Calculations on the neutral point defect O_{i} in MgIrCu2 (space group No. 123) (32-atom cell, from the pure elements) with MACE-MPA-0 (machine-learned potential) yield a formation energy E_f of -0.56 eV.
Calculations on the neutral point defect v_{Zr} (8-fold site) in Zr3CoSi3 (space group No. 12) (42-atom cell, from the pure elements) with r2SCAN+SOC (remark: doubtful: it includes the strain energy of another functional's geometry) yield a formation energy E_f of 3.99 eV.
With HSE06+D3(BJ), we obtain for the neutral point defect v_{S} (site 2 of 2) in ZrSSe (space group No. 31) (24-atom cell, from the pure elements) (remark: doubtful: it includes the strain energy of another functional's geometry) a formation energy E_f of 4.57 eV.
With r2SCAN+SOC, we obtain for the neutral point defect v_{Sn} in Hf5AlSn2 (space group No. 15) (32-atom cell, from the pure elements) (remark: doubtful: it includes the strain energy of another functional's geometry) a formation energy E_f of 3.68 eV.